DFT results

We ran rev-vdW-DF2 on HfSiO4 (I41md) (remark: doubtful: it includes the strain energy of another functional's geometry) and found that its enthalpy of mixing ΔH_mix from the P42/mnm end members SiO2 and HfO2 is 162.0 meV per atom.